Calculated properties

amorphous InGaZnO4, In atom (with a share of the trapped electrons; neighbours O at 2.08, 2.10 and 2.11 Å; nearest metal In at 2.95 Å; 6.15 Å from the defect) at an O vacancy holding one H (charge -1; as H on metal; the missing O was bonded to 3 In; nearest metals In at 1.9 Å, In at 2.0 Å, In at 2.2 Å, Zn at 3.0 Å and In at 3.1 Å); LAK ΔSCF on r2SCAN geometries (remark: not checked against measurements; a learned potential made the glass; it may ionize in a larger cell; metals trap two of the electrons, and in HSE06 such forms are almost never as stable as charge +1; without the cell's charged background, about 0.2 eV higher per unit of positive charge); In 3d core-level shift (CLS) from the mean In binding energy in the pristine film -0.51 eV
gas-phase reaction Sn(NEt2)4 + H2O → Sn(NEt2)3(OH) + HNEt2; r2SCAN-D4//PBE0-D3(BJ) (remark: not checked against measurements; the barrier from the reactants' complex may be much higher); one-step enthalpic barrier at 298 K, measured from the isolated reactants -13.2 kJ mol⁻¹
e + GeF3 → F + GeF2+ + 2e (dissociative ionization, gas phase); r2SCAN-D4//ωB97X-D3(BJ) (remark: not checked against measurements); thermodynamic threshold (T = 0 K) 14.42 eV
orthorhombic Pt2Al (space group Pnma), r2SCAN structure, axes b < a < c; HSE06; Fermi velocity averaged over the Fermi surface 6.50 ×10⁵ m/s